Simulation summary

Hf (0001) in contact with HfC (001); r²SCAN+rVV10; ideal work of separation: 3.15 J/m^2; adhesion work (no more than twice the surface energy of the metal): 3.15 J/m^2; contact angle: 63 °; interlayer distance at the interface: 1.69 Å